With r2SCAN+D4, we obtain for AsGa2In3N4 (#119) a density of states within about 0.2 eV of the Fermi level of 0.110 states/eV per atom. Calculations on Cu2Ni7 (#162) (under an applied pressure of 12 GPa) with HSE06 hybrid DFT (remark: doubtful: the cell isn't fully relaxed) yield a density of states within about 0.2 eV of the Fermi level of 0.316 states/eV per atom, a spin polarisation near the Fermi level of -27.96 % and a largest spin moment on one atom of 0.961 μB. With HSE06 hybrid DFT, we obtain for AgAlCuNi (#47) a density of states within about 0.2 eV of the Fermi level of 0.292 states/eV per atom and a mean Fermi velocity of 8.871 10⁵ m/s. Calculations on AsNb3P3Ta (#8) (under an applied pressure of 5 GPa) with rSCAN yield a density of states within about 0.2 eV of the Fermi level of 0.124 states/eV per atom. With r2SCAN+SOC, we obtain for CuO3Sc (#167) a density of states within about 0.2 eV of the Fermi level of 0.238 states/eV per atom. Calculations on Bi2O2Pb5 (#123) (fixed Ba5Bi2O2 cell) with SCAN (remark: doubtful) yield a density of states within about 0.2 eV of the Fermi level of 0.129 states/eV per atom. With HISS, we obtain for Ag5Ca4Sr (#123) a density of states within about 0.2 eV of the Fermi level of 0.589 states/eV per atom. Calculations on Co4Ni3Pd3 (#156) (-2% [11-20] uniaxial strain) with BEEF-vdW yield a density of states within about 0.2 eV of the Fermi level of 1.151 states/eV per atom, a spin polarisation near the Fermi level of -70.38 % and a largest spin moment on one atom of 1.843 μB.